DFT results

Compound	System	Method	Remark	Barrier to migrate 10 Å from its lowest site [eV]
extra germanium atom in amorphous hydrogenated silicon carbide (a-SiC:H) with H content of 42%	charge: 0, configurational average over supercells	r2SCAN	not checked against measurements; the glass is a bond-switching model; an electronic state is unsure	3.34
excess Rh atom in non-crystalline TiO2	charge: +1, configurational average over supercells	r2SCAN	not checked against measurements; a learned potential made the glass	2.19
an extra Ag atom in hydrogenated amorphous silicon nitride (SiN:H) with 20% H	charge 0, mean over cells	r2SCAN	not checked against measurements; the glass is a bond-switching model; charge or spin leaves the guest in some cells; the glass settles at the lowest site, which raises the barrier	1.81
an extra Ru atom in amorphous GeSe	charge 0, mean over cells	HSE06 on r²SCAN geometries	not checked against measurements; a learned potential made the glass; a saddle is unconfirmed	2.96
excess Rh atom in non-crystalline Hf2Si2O5N2	charge: +1, configurational average over supercells	PBEsol on r²SCAN geometries	not checked against measurements; a learned potential made the glass	2.02
excess Mg atom in non-crystalline Ga2O3	charge: +2, configurational average over supercells	DD-PBE0 on r²SCAN geometries	not checked against measurements; a learned potential made the glass; a lower path may be missing	2.88
excess Ir atom in non-crystalline CaMgSi2O6	charge: +1, configurational average over supercells	HSE06 on r²SCAN geometries	not checked against measurements; a learned potential made the glass	3.12
excess Co atom in non-crystalline GeO2	charge: +2, configurational average over supercells	PBEsol on r²SCAN geometries	not checked against measurements; a learned potential made the glass	1.30